Calculated properties

formula  system  functional  remark  ⁶⁷Zn quadrupole coupling constant (C_Q) [MHz]
amorphous InGaZnO₄ quenched at 3 K/ps  Zn atom (bonded to 4 O; 1.80 Å from the defect) at an O vacancy (charge +2; the missing O was bonded to 1 In, 1 Ga and 2 Zn; nearest metals Zn at 1.8 Å, Zn at 1.8 Å, Ga at 2.7 Å, In at 3.0 Å and Zn at 3.0 Å)  LAK on r2SCAN geometries  such values missed their lab check; a learned potential made the glass; includes a lasting rearrangement of the glass  16.0